[ωB97X-D3(BJ)] vapor-phase conversion of TaI5 and GeH3 into TaI4 and GeH3I by an abstraction mechanism: q_Hirshfeld(Ta) in product 1 = 0.28 e, length of the newly formed Ge–I bond in the second product = 2.49 Å, Ge-I Mayer BO (bond formed, product 2) = 1.04, net charge on Ge in the second product from Hirshfeld population analysis = 0.27 e